First-principles data

Crystal	Case	Theory	Remark	Initial-state O 1s binding-energy shift (relative to its element's mean in the defect-free film) [eV]	Initial-state O 1s binding-energy shift (relative to the same atom without the defect) [eV]
non-crystalline InGaZnO4 formed by cooling at 270 kelvin per picosecond	O atom (bonded to 2 In, 1 Ga and 1 Zn; to 1 In, 1 Ga and 1 Zn without the defect; 3.67 Å from the defect) at an O vacancy holding one H (charge -1; as H on metal; the missing O was bonded to 1 In and 3 Zn; nearest metals In at 1.6 Å, In at 1.8 Å, Zn at 2.0 Å, Zn at 3.6 Å and In at 3.9 Å)	r2SCAN	not checked against measurements; a learned potential made the glass; metals trap two of the electrons, and in HSE06 such forms are almost never as stable as charge +1; includes a lasting rearrangement of the glass; without the cell's charged background, about 0.2 eV higher per unit of positive charge; with the core hole its sign may differ	0.55	0.52